Simulation summary

At the r2SCAN on r2SCAN+rVV10 geometries level, a C atom (in C4H11NSi; bonded to 3 H and C; one of 2 alike) of the adsorbed product of the step O-SiH2(NEt2)* + H → O-SiH(NEt2)* + H2 (earlier: SiH2(NEt2)2 binds at O-H and loses NEt2 as HNEt2) on α-cristobalite SiO₂(101) surface with 4.9 single silanol groups per nm² (areal coverage of 0.61 per square nanometer) (remark: the product may have lower forms) shows a Bader charge of C (ground state) of 0.00 e, a Bader charge of C (with the core hole, counting its charge) of -1.09 e, an adsorbate's gain of Bader electrons with the core hole (which overstates the charge transfer) of 0.06 and a range of the initial-state C 1s shifts over the like atoms (highest less lowest) of 0.24 eV.